hydroxylated m-HfO2(-111) with terminal and bridging OH coverages of 2.3 and 2.3 nm⁻², surface Hf atom (bonded to 5 O, and to O of the adsorbate; 1.5 Å below the adsorbate-free surface's top heavy atom) beside intact adsorbed MeCHO, coverage 0.76 per nm² by r²SCAN on r²SCAN+rVV10 geometries (remark: a bond of the surface opens) → initial-state Bader charge of Hf (no core hole) 2.67 e, q_Bader(Hf) with the core hole (hole charge included) 2.83 e
removal of one chlorine atom from an isolated B(SiCl3)Cl2 molecule to leave B(SiCl3)Cl by PBE0-D3(BJ)//ωB97X-D3(BJ) (remark: not checked against measurements) → BDE(0 K) 5.02 eV
amorphous multicomponent oxide with In, Ga and Zn cations in a mole ratio of 1:4:1, O atom (bonded to 2 Ga and 1 Zn; 3.32 Å from the defect) at an O vacancy (charge 0; the missing O was bonded to 3 Ga; nearest metals Ga at 1.5 Å, Ga at 1.7 Å, Ga at 2.3 Å, Ga at 3.1 Å and Zn at 3.1 Å) by r²SCAN (remark: such values missed their lab check; a learned potential made the glass) → NQCC C_Q for ¹⁷O 5.48 MHz, quadrupolar asymmetry parameter η_Q 0.66
gaseous SiF2(SMe), name: difluoro(methanethiolato)silicon by CCSD(T)//ωB97X-D3(BJ) (remark: not checked against measurements) → ionisation energy (vertical) 8.75 eV, adiabatic ionization energy (AIE) 7.51 eV, EA_v 1.41 eV, adiabatic electron affinity (AEA) 2.24 eV, E(neutral) − E(anion) at the anion's equilibrium geometry 2.99 eV
bare Ru(0001) vs. amorphous Si3N4, NH2 and NH densities 4.3 and 4.3 nm⁻², initial uptake of bis(ethylcyclopentadienyl)ruthenium after the inhibitor methoxytrimethylsilane (100 Pa; a layer with a one-molecule gap in each cell wherever it stays), precursor at 10 Pa by transition-state theory on optB88-vdW//r²SCAN+rVV10 (no better than guessing on published processes) (remark: r2SCAN+rVV10 missed its lab check on sticking probabilities; first steps on ideal surfaces, not a film's selectivity; one patch of a glass that a learned potential made; the slab has a lower form; this approach missed its lab check on selectivity; uptake on Ru(0001) is rough; uptake on Si3N4 is rough) → log10 of the ratio of the uptake rate on Ru(0001) to that on Si3N4 at 150 °C 17.4, log10 of the ratio of the uptake rate on Ru(0001) to that on Si3N4 at 250 °C 14.1, log10 of the ratio of the uptake rate on Ru(0001) to that on Si3N4 at 350 °C 11.8
gas-phase silylation Ru(acac)2(CO)2 + SiH4 → Ru(SiH3)(acac)(CO)2 + Hacac, Hacac: acetylacetone (enol), acac: acetylacetonate by ωB97M-V//ωB97X-D3(BJ) → κ_Eck at 100 °C for the highest-lying TS 1.7, κ_Eck at 200 °C for the highest-lying TS 1.4, κ_Eck at 300 °C for the highest-lying TS 1.2, κ_Eck at 400 °C for the highest-lying TS 1.2
surface reaction Al(N(CH3)2)2(ads) + RuCl2(CO)3(ads) → Al(N(CH3)2)2Cl(ads) + RuCl(CO)3(ads) on Al-terminated RuAl(100) by rev-vdW-DF2 (remark: this method puts whole depositions too far uphill) → reaction energy with each species adsorbed separately -1.32 eV
C at the coincidence interface of Rh(111) with N-terminated WC-type TaN(0001), most stable site, one solute atom per 1.00 nm², matched at 16:13 surface cells, rotated by 13.9°, TaN strained by 1.5% and 1.5% by r²SCAN (remark: an idealized interface, with no sites tried inside the TaN) → closest C-Rh separation at the solute atom 1.96 Å, Bader partial charge of the C impurity atom -0.52 e, V_Voronoi of the C solute 10.5 Å³
tetragonal Al3Nb (I4/mmm, No. 139), randomly located aluminum vacancy defects (V_Al), D022 structure, 3.1 per 100 lattice sites, or 4% of the Al sites by r²SCAN on PBEsol geometries → estimated relative weight of Al states in the Fermi-level PDOS 5 %, estimated relative weight of Nb states in the Fermi-level PDOS 95 %
bare W(110) surface, trichloro(cyclopentadienyl)hafnium adsorbed on a full inhibitor layer of butanethiol (bound by BuSH → C4H9* + S* + ½ H2; 2.7 per nm²), 1.48 nm² cell by transition-state theory on r²SCAN+rVV10 (remark: not checked against measurements; with estimated vibrations) → Arrhenius activation energy of molecular desorption at 250 °C 0.66 eV, log10 of the pre-exponential factor for molecular desorption in s⁻¹ at 250 °C 17.8, log10 of the first-order rate constant for molecular desorption in s⁻¹ at 150 °C 9.9, log10 of the first-order rate constant for molecular desorption in s⁻¹ at 250 °C 11.4, log10 of the first-order rate constant for molecular desorption in s⁻¹ at 350 °C 12.4
non-crystalline InGaZnO4, In atom (with a share of the trapped electrons; neighbours O at 2.06, 2.22, 2.23, 2.29 and 2.53 Å; nearest metal In at 2.82 Å; 2.01 Å from the defect) at an O vacancy (charge 0; the missing O was bonded to 3 In and 1 Ga; nearest metals In at 1.9 Å, In at 2.0 Å, In at 2.5 Å, Ga at 2.5 Å and Ga at 2.9 Å) by r²SCAN (remark: such values missed their lab check, which had only other elements; a learned potential made the glass) → ¹¹⁵In quadrupolar coupling constant C_Q 160 MHz, quadrupolar asymmetry parameter η_Q 0.86
amorphous multicomponent oxide with In, Ga and Zn cations in a mole ratio of 3:1:2, Ga atom (bonded to 4 O; 2.37 Å from the defect) at interstitial H (charge -1; as H on metal; nearest metals Zn at 1.7 Å, In at 1.9 Å, Ga at 2.4 Å, Zn at 3.2 Å and In at 3.3 Å) by LAK on r²SCAN geometries (remark: such values missed their lab check; a learned potential made the glass; usually not the lowest form at this charge) → quadrupole interaction constant C_Q of the ⁷¹Ga nucleus -17.4 MHz